amorphous SiO2 with an OH coverage of 4.1 nm⁻², etch step (*O)3Si(OH) + H2O(g) + H2O(g) → (*O)2Si(OH)2 + *OH + H2O(g) (H2O breaking the Si-O back bond, with a second H2O as the proton's relay), Si site with initial Si–O bond lengths of 1.59, 1.61, 1.64 and 1.65 Å, cell area 1.45 nm²; HSE06-D3(BJ)//r2SCAN+rVV10 (remark: not checked against measurements; one patch of a glass that a learned potential made; one site of one small amorphous model; the surface is metastable, as it has a lower form); total adsorption energy of both molecules before reaction, negative if bound: -1.34 eV; overall reaction energy, separated reactants to separated products: -0.93 eV; minimum ΔE_rxn over the sites sampled (separated reactants → separated products): -1.26 eV; ΔE_rxn (separated reactants → adsorbed products, before desorption): -1.61 eV
hydrogen-terminated silicon (110) with one Si-H bond per top-layer atom, etch step (*Si)SiF3 + HF(g) + NH3(g) → *SiH + NH3(g) + SiF4(g) (HF breaking the last Si-Si back bond, with NH3 as the proton's relay; once the site has reacted with 2 HF), in-plane cell area of 1.25 nm²; r2SCAN+rVV10 (remark: not checked against measurements); total adsorption energy of the two co-adsorbed reactants (negative for exothermic adsorption): -0.96 eV